DFT results

Formula & Space group & Case & Method & Mean bond length d_P–Zn from the defect P to its 4 nearest Zn atoms (64-atom host supercell, 1×1×1 k-mesh) [Å] \\
\hline
ZnTe & F-43m & P on Te's site, charge -1, Td symmetry & PBEsol at r2SCAN's lattice & 2.330 \\